Simulation summary

crystal & symmetry & system & method & theoretical VBM–CBM gap [eV] & measured \\
\hline
orthorhombic AgTl$_3$Rb$_2$O$_2$S & Pmm2 & - & HSE06 & 0.75 & - \\
Ru5Ni2 & R-3m & - & HSE06 & 0.00 & - \\
(10$\bar{1}$0)-oriented hexagonal Fe$_2$Mg surface & P6$_3$/mmc & 4.1 Å slab & PBEsol & 0.00 & - \\
Pt3Sn2SeS9 & Cm & - & HSE06+D3(BJ) & 1.71 & - \\
Sn$_6$Fe$_4$Y & - & thin (001)-oriented layer, ≈9-Å-thick layer, indices in the ordered crystal's lattice basis & HISS & 0.00 & - \\
orthorhombic ScGeSe$_3$ & Cmc2$_1$ & - & LDA & 0.00 & - \\
monoclinic Sc$_3$YTe$_8$ & C2 & - & PBEsol & 0.00 & - \\
hexagonal AlCoU & P$\bar{6}$2m & - & PBEsol & 0.00 & band gap = 0 eV (ZrNiAl type, a metal, no gap) \\